Computed values

Compound & Space group & Theory & Remark & Calculated gap between filled and empty bands at the mesh's k-points, which can be wider than the band gap (0 if under 0.1 eV) [eV] \\
\hline
ErNi6Si6 & P6/mmm & PBE & 4f levels left out & 0.00 \\
LiMnVO5 & Pmn21 & r²SCAN & - & 0.80 \\
TiCrNi2B2 & P-62m & PBE & - & 0.00 \\
Ge8Lu4Mn & Pmm2 & PBE & - & 0.00 \\
KNa5NiO4 & Cc & PBE+U & - & 1.21 \\
AgAlO8V3 & Cm & PBE+U & - & 0.90 \\
F12MgMn3Rb4 & Im-3m & r²SCAN & - & 3.33 \\
CaO14P4V2 & P-1 & r²SCAN & - & 0.84 \\